| Crystal | Case | Functional | Remark | Result |
|---|---|---|---|---|
| single Pd atom on unsupported pristine trigonal-prismatic (1H) monolayer WSe2 at 6% equibiaxial tensile strain | - | r²SCAN+rVV10 | this method missed its lab check | depth of the deepest binding site below the free-atom energy (positive if bound) 2.67 eV; energy at the top of the pass-through barrier, relative to the atom far from the sheet -1.21 eV; E_f at the lowest-energy site (μ_Pd = bulk Pd) 1.77 eV; saddle-point energy for Pd permeation through the sheet, relative to bulk Pd 3.23 eV |
| zinc-blende Ge0.5Si0.5 | Gd incorporated on the Si sublattice | HSE06 | not checked against measurements | most positive stable charge state 1 e; lower limit of the stable charge states -1 e |
| free-standing puckered GeSe ML with P at one Se site | - | dielectric-dependent range-separated hybrid r²SCAN | - | thermodynamically stable charge state with the Fermi level at mid-gap -1 e; maximum stable charge state 1 e; lower limit of the stable charge-state range -1 e |
| surface decomposition of SiClF2* to SiClF* + F* on the Si termination of CoSi2(111) | - | optB88-vdW//rev-vdW-DF2 | the same calculation in rev-vdW-DF2 missed its lab check | energy barrier for the surface reaction from the adsorbed initial state 0.62 eV |
| polar orthorhombic Hf0.5Zr0.5O2 (space group Pca2_1) with 6.25% of the cations replaced by La and 6.25% by Ta | (001) film, in-plane biaxial strain 0%, a single quasi-random Hf14Zr14La2Ta2O64 configuration | r²SCAN+rVV10 | not checked against measurements | ε_r^S (static, mean) 24.9; clamped out-of-plane dielectric constant of the film (static) 26.0; average ion-clamped dielectric constant ε_∞ 4.93; long-axis (a) static dielectric constant, strain-clamped 21.5; static dielectric constant along b at fixed strain 27.3; static dielectric constant along the polar c axis at fixed strain 26.0 |
| fragmentation of gaseous Nb(SH)5 into Nb(SH)4 and SH⁻ upon electron capture | - | PBE0-D3(BJ)//ωB97X-D3(BJ) | not checked against measurements | thermodynamic energy threshold E_thr at 0 K -0.20 eV |
| low-density amorphous InGaZnO4 (4.75 g/cm³) | O atom (bonded to 1 Ga and 2 Zn; 3.21 Å from the defect) at interstitial H (charge +1; as a hydroxyl; nearest metals Zn at 2.3 Å, Zn at 2.4 Å, In at 2.6 Å, Zn at 2.7 Å and Ga at 2.9 Å) | HSE06 on r²SCAN geometries | such values missed their lab check; a learned potential made the glass; the sign means little, as η is near 1 | C_Q (e²qQ/h) of ¹⁷O -5.04 MHz |
| one layer of pseudomorphic Ag on Pt(111) | - | PBEsol | the added element's arrangement is assumed | work function φ 4.84 eV |